Task: estimate the RPBE on rescaled rev-vdW-DF2 geometries result for Sb in place of one Ti atom 1.3 Å below the Si-terminated C49-TiSi2(021) surface (axes a < c < b, Sb relaxes off the site) (remark: the same calculation in rev-vdW-DF2 missed its lab check on pure metals; the real surface would probably be partly covered by its own adatoms).
Answer: reaction energy of Sb-for-Ti substitution by SbH<sub>3</sub> gas, with 3/2 H<sub>2</sub>(g) and solid Ti as by-products 1.17 eV

Task: estimate the r2SCAN+rVV10 on rescaled rev-vdW-DF2 geometries result for Rh in place of one Ti atom 5.1 Å below the Si/Ti-terminated Ti5Si3(0001) surface (remark: the same calculation in rev-vdW-DF2 missed its lab check on pure metals; the slab may have a lower magnetic state).
Answer: E<sub>sub</sub> (Rh replacing Ti, solid Rh and Ti as references) 0.51 eV

Q: What does RPBE on rescaled rev-vdW-DF2 geometries give for the Mg_Mo defect 0.7 Å below the Mo(111) surface (remark: the same calculation in rev-vdW-DF2 missed its lab check on pure metals)?
A: The E<sub>sub</sub> (Mg replacing Mo, solid Mg and Mo as references) is 0.57 eV and the impurity segregation energy, E(this site) − E(same site type 5.2 Å deep) is -0.73 eV.

Task: estimate the r2SCAN result for Be on Ru's site in amorphous Ru50Ti50 (mean over sites) (remark: not checked against measurements; a learned potential made the glass).
Answer: formation energy of the substitutional atom, bulk Be and Ru references 0.23 eV

Q: What does rev-vdW-DF2 give for Zn in place of one Ti atom 4.2 Å below the TiN(100) surface (remark: this method missed its lab check on pure metals)?
A: The E<sub>sub</sub> (Zn replacing Ti, solid Zn and Ti as references) is 4.23 eV.

Q: What does BEEF-vdW on rescaled rev-vdW-DF2 geometries give for one Pd-for-Si substitution 0.4 Å deep in TaSi<sub>2</sub>(10-12) with Si termination (remark: the same calculation in rev-vdW-DF2 missed its lab check on pure metals)?
A: The E<sub>sub</sub> (Pd replacing Si, solid Pd and Si as references) is 0.42 eV and the impurity segregation energy, E(this site) − E(same site type 4.2 Å deep) is -0.92 eV.

Task: estimate the rev-vdW-DF2 result for the MnP-type RhSi(011) slab in which one Rh atom 0.5 Å below the Si-terminated surface is replaced by Ir (axes b < a < c) (remark: this method missed its lab check on pure metals).
Answer: E<sub>sub</sub> (Ir replacing Rh, solid Ir and Rh as references) 0.30 eV and impurity segregation energy, E(this site) − E(same site type 3.3 Å deep) 0.04 eV

Task: estimate the rev-vdW-DF2 result for H_Mo in Mo<sub>3</sub>Si(110) (Si-terminated, site depth 4.1 Å) (H sits at the side of the vacancy, whose formation is included) (remark: this method missed its lab check on pure metals).
Answer: replacement energy of Mo by H, with ½ H<sub>2</sub>(g) as the H source and solid Mo as the Mo reservoir 2.08 eV

Task: estimate the r2SCAN+rVV10 on rescaled rev-vdW-DF2 geometries result for Sn in place of one Si atom 0.4 Å below the Si-terminated ZrSi2(021) surface (axes c < a < b) (remark: the same calculation in rev-vdW-DF2 missed its lab check on pure metals).
Answer: substitutional defect formation energy with chemical potentials from solid α-Sn and solid Si -0.40 eV

Task: estimate the r2SCAN+rVV10 on rescaled rev-vdW-DF2 geometries result for substitutional Mn at a lattice site 3.9 Å below the stepped Ru(10-15) surface (remark: the same calculation in rev-vdW-DF2 missed its lab check on pure metals).
Answer: substitutional defect formation energy E<sub>f</sub> (μ_Mn from the isolated atom, μ_Ru from the elemental solid) -3.47 eV